First-principles data

1. lithium niobate-type GeO3Zn, Fe(Zn), 1 in 8: DFT-HSE06 (remark: doubtful) theoretical largest energy gap near the Fermi level 1.593 eV
2. As5In8Sb3 [No. 6], Ti(In) (site 8 of 8), 1 in 16: DFT-HSE06 (remark: doubtful: the cell isn't fully relaxed) theoretical largest energy gap near the Fermi level 0.262 eV, theoretical energy separation between the highest filled and lowest empty states 0.262 eV, total magnetization of the cell 1 Bohr magnetons, largest local spin magnetic moment μ_spin 0.926 Bohr magnetons
3. GeLa2MgO6 [No. 148], In(Mg), 1 in 4: DFT-HSE06 theoretical largest energy gap near the Fermi level 5.177 eV, theoretical energy separation between the highest filled and lowest empty states 0.000 eV
4. 2H-BaNiO3 [P63/mmc], Se substituting for Ni, 1 in 6: DD-r2SCANH theoretical largest energy gap near the Fermi level 2.749 eV, theoretical energy separation between the highest filled and lowest empty states 2.749 eV, total magnetization of the cell 2 Bohr magnetons, largest local spin magnetic moment μ_spin 0.932 Bohr magnetons
5. rock-salt OSr, Se(O), 1 in 16: DD-r2SCANH theoretical largest energy gap near the Fermi level 5.401 eV, theoretical energy separation between the highest filled and lowest empty states 5.401 eV [observed: undoped OSr (Fm-3m): band gap = 5.77 eV]
6. Al7As3P2Sb2 [No. 160], Si(P) (site 2 of 2), 1 in 8: DFT-PBEsol (remark: doubtful: the moment doesn't fit the electron count, so bands are partly filled on this k-mesh) theoretical largest energy gap near the Fermi level 0.310 eV, theoretical energy separation between the highest filled and lowest empty states 0.000 eV
7. Cs5CuO2Te [No. 123], Cd(Cu), 1 in 4: DFT-HSE06 theoretical largest energy gap near the Fermi level 1.266 eV, largest local spin magnetic moment μ_spin 0.039 Bohr magnetons
8. Ge6S3SeTe2 [No. 6], Te(Se)⁰, 48-atom cell: HISS+SOC theoretical largest energy gap near the Fermi level 0.766 eV, theoretical energy separation between the highest filled and lowest empty states 0.766 eV